First-principles data

When a Zn atom (bonded to 3 O; to 4 O without the defect; 2.60 Å from the defect) at interstitial H (charge -1; as H on metal; nearest metals Ga at 1.6 Å, Zn at 2.2 Å, Zn at 2.6 Å, Ga at 3.1 Å and Ga at 3.2 Å) in amorphous In-Ga-Zn-O (In:Ga:Zn = 1:2:1) is calculated with HSE06 on r²SCAN geometries (remark: such values missed their lab check; a learned potential made the glass; usually not the lowest form at this charge; includes a lasting rearrangement of the glass), the ⁶⁷Zn NQCC (C_Q) is 46.0 MHz.

When the gas-phase ligand exchange WO2(CH3)Cl + Al(CH3)3 → WO2(CH3)2 + Al(CH3)2Cl is calculated with ωB97M-V//ωB97X-D3(BJ) (remark: not checked against measurements), the reaction enthalpy ΔHr (298 K) is -36.2 kJ/mol, the molar Gibbs energy change on reaction at 100 °C and a pressure of 1 bar is -37.4 kJ/mol, the molar Gibbs energy change on reaction at 200 °C and a pressure of 1 bar is -37.8 kJ/mol, the molar Gibbs energy change on reaction at 300 °C and a pressure of 1 bar is -38.3 kJ/mol and the molar Gibbs energy change on reaction at 400 °C and a pressure of 1 bar is -38.7 kJ/mol.

When Be_Al-Ti_Al in AlN (most favourable atomic arrangement for each defect charge) is calculated with HSE06 (remark: not checked against measurements), the relaxation volume (charge state -1, electron reservoir at the VBM) is 0.4 Å^3, the V_rel (q = -1, EF = CBM) is -6.6 Å^3, the sensitivity of the defect formation energy to biaxial tensile strain in the (001) plane, charge state -1, electron chemical potential at the VBM is -179 meV/%, the dE_f/dε for uniaxial stress ∥ [100] (ε > 0 in tension, q = -1, EF = E_VBM, min. over orientations) is -69 meV/% and the maximum strain derivative of the defect formation energy over orientations, uniaxial tension along [100], charge state -1, Fermi level at the VBM is -53 meV/%.

When B/Lu co-substituted wurtzite AlN with cation-site fractions of 16.7% B and 16.7% Lu (no applied stress, one quasirandom Al32B8Lu8N48 supercell, single-domain homogeneous reversal by way of the h-BN-type structure) is calculated with r²SCAN (remark: not checked against measurements), the ΔEsw (switching barrier) is 255.8 meV per formula unit, the energy difference between the reversed and initial states at fixed dopant positions is -15.8 meV per formula unit and the spontaneous polarisation along c, taken as half the switched charge is 123.2 μC/cm².

When Sb_Ge-V_Ge in rutile GeO2 (space group P4_2/mnm, tetragonal) (charge -2, spin 1/2, about C1 symmetry, nucleus: O with 2 Ge at 1.91 Å, with the most spin) is calculated with DD-PBE0 on HSE06 geometries (remark: the sign means little, as η is near 1), the nuclear quadrupole coupling constant of ¹⁷O is -13.4 MHz.

We ran PBEsol on HSE06 geometries on Hf_La-V_O in A-La2O3 (charge -3, spin 1, on the O site with 4 La at a mean 2.39 Å, about Cs symmetry, nucleus: La with 7 O at 2.39 to 2.82 Å, 6.58 Å from the atom with the most spin) (remark: hardly checked against measurements for such a metal; the ground state is unsure; the orbital term is left out, and may be large; the isotropic part lacks core polarization) and found that its ¹³⁹La isotropic hyperfine coupling constant is 7.08 MHz and its anisotropic ¹³⁹La hyperfine coupling constant b (A∥ = a + 2b) is -0.14 MHz.

When an ordered alloy with zinc at a site fraction x = 1/16 on the tungsten sublattice of W (space group Im-3m, cubic) (uncharged W15Zn ordered cell, symmetry Pm-3m) is calculated with RPBE, the average lattice constant a (per host unit cell) is 3.190 Å.

We ran r²SCAN ΔSCF on r²SCAN+rVV10 geometries on a C atom (in C2H5; bonded to 3 H and C, and to Ta of the surface) of reacted EtSH (split into C2H5 (on Ta), S (on Ta) and H (on Ta)) on bare θ-TaN(0001), ending in Ta (coverage 1.12 per nm²) (remark: not checked against measurements; the surface is metastable, as it has a lower form; other products may be lower) and found that its core-level C 1s binding-energy shift (relative to C bonded to 3 H and C in gaseous EtSH, after adding the adsorbate-free surface's work function) is -0.98 eV, its initial-state part of the C 1s shift (relative to C bonded to 3 H and C in gaseous EtSH, after adding the adsorbate-free surface's work function) is 2.13 eV and its final-state (screening) part of the C 1s shift (relative to C bonded to 3 H and C in gaseous EtSH, after adding the adsorbate-free surface's work function) is -3.11 eV.

When the reaction WOF4* + H* → WOF3* + HF* on Si-terminated tetragonal WSi2(112) precovered with 7.2 H per nm² (1.24 nm² cell) is calculated with harmonic transition-state theory on RPBE//rev-vdW-DF2 (remark: the layer rearranges into a higher form than its reference, and a lower one may exist; may be too fast, as any rise to the separated fragments isn't counted), the log10 of the forward rate constant in site⁻¹ s⁻¹ at 200 °C and unit coverages is -3.1, the log10 of the forward rate constant in site⁻¹ s⁻¹ at 300 °C and unit coverages is -0.2 and the log10 of the forward rate constant in site⁻¹ s⁻¹ at 400 °C and unit coverages is 1.8.

When the gas-phase formation of Hf(CH3O)2(NH2)2 and CH3OH from Hf(CH3O)3(NH2) and NH3 by protonolysis is calculated with r²SCAN-D4//ωB97X-D3(BJ) (remark: the same calculation in ωB97M-V missed its lab check on transition metals' reaction enthalpies), the reaction enthalpy ΔHr (298 K) is 74.4 kJ/mol.

When an O atom (bonded to 1 In, 1 Ga and 1 Zn at 1.79 to 2.14 Å) in amorphous In-Ga-Zn-O (In:Ga:Zn = 2:1:2) (pristine, quenched model 7) is calculated with r²SCAN with semicore states (remark: such values missed their lab check; a learned potential made the glass; the sign means little, as η is near 1), the ¹⁷O QCC (C_Q) is 4.19 MHz.

We ran PBEsol on rescaled r²SCAN geometries on Al3Os2 (space group I4/mmm, tetragonal) (remark: not checked against measurements) and found that its ballistic conductance per cross-sectional area of the bulk crystal for [010] transport at 300 K is 0.558 ×10¹⁵ S/m².

When C (space group P6_3/mmc, hexagonal) (graphite-type, shear plane (10-10), shear direction [-12-10], all other σij = 0) is calculated with rev-vdW-DF2 (remark: not checked against measurements; in r2SCAN+rVV10 an instability sets in before the peak), the critical engineering shear strain at the stress peak is 31.5 %.

We ran r²SCAN-D4//ωB97X-D3(BJ) on an intermediate formed when WOF4 undergoes gas-phase ligand exchange with Ga(CH3)3 to yield WO(CH3)F3 and Ga(CH3)2F (off-path singlet with both the original and the newly formed bonds) (remark: not checked against measurements) and found that its H − H(separated reactants) at 298 K is -37.3 kJ/mol.

We ran harmonic transition-state theory on optB88-vdW//rev-vdW-DF2 on TaF5* dissociation into TaF4* and F* on Si-terminated TaSi2(10-12) with 6.5 preadsorbed I atoms per nm² (1.53 nm² of surface per periodic cell) (remark: the same calculation in rev-vdW-DF2 missed its lab check on clean surfaces' barriers; the search may have missed a lower arrangement of the layer; may be too fast, as any rise to the separated fragments isn't counted) and found that its base-10 logarithm of the reaction probability per incident gas molecule at 300 °C, if not blocked by the layer is -12.1.

We ran r²SCAN+rVV10 on an isolated Cu adatom on Al(111) whose top layer contains Ge at a fraction of 1/4 (remark: the adatom is metastable, as it's lower once it enters or rearranges the surface; the added element's arrangement is assumed) and found that its shortest interatomic distance to Al at the equilibrium adsorption site (lowest in energy) is 2.39 Å, its elevation above the unadsorbed surface's outermost atom at the energetically lowest site is 1.67 Å and its adatom local spin magnetic moment, magnitude, by Hirshfeld analysis at the energetically most favourable site is 0.00 μB.